ErCoGa5 (P4/mmm): theory against experiment

Lattice constant a: calculated: DFT-PBE 4.222 Å; DFT-PBEsol 4.135 Å | expt.: 4.181 Å (HoCoGa5 type)
Lattice constant c: calculated: DFT-PBEsol 6.688 Å; DFT-PBE 6.792 Å | expt.: 6.756 Å (HoCoGa5 type)